Calculated properties

PBEsol on HSE06 geometries predicts that an yttrium–vacancy defect pair (Y_La–Va_O) in A-lanthanum oxide (charge -1, spin 1/2, on the O site with 6 La at a mean 2.73 Å, about C1 symmetry, nucleus: La with 7 O at 2.37 to 2.91 Å, 3.73 Å from the atom with the most spin) (remark: this charge is never the stable one; the defect's images may have set the spin's place; the isotropic part lacks core polarization) has an isotropic hyperfine constant a_iso of ¹³⁹La of 0.94 MHz and an anisotropic ¹³⁹La hyperfine coupling constant b (A∥ = a + 2b) of 4.25 MHz.